DFT results

the reaction Rh(CH2CHCH2)(CO)2(g) + 17/6 O3(g) → Rh(s) + 3 CO2(g) + 2 CO(g) + 5/2 H2O(g) was studied in ωB97M(2) with measured sublimation enthalpies (remark: the same calculation in ωB97M-V missed its lab check), where its reaction enthalpy at 298 K equals -23.43 eV. Within ωB97M(2) with measured sublimation enthalpies and rev-vdW-DF2's formation energy of the solid, the reaction Ti(C6H6)2(g) + 4 SiH2I2(g) → TiSi2(s) + 2 C6H6(g) + 2 SiI4(g) + 4 H2(g) (remark: the same calculation in ωB97M-V missed its lab check) is found to have a reaction enthalpy at 298 K of -2.04 eV.